[PBEsol] GeSi4C in P3m1, (11-20) surface, 3.6 Å film: average nearest-neighbor distance = 2.048 Å, distance between the top and bottom atomic planes of the slab = 2.823 Å, shortest interatomic distance d_min = 1.794 Å
[PBEsol] ordered Al₀.₅Ga₃.₅CO₄ in P1, no. 1: volume per atom = 13.5 Å3/atom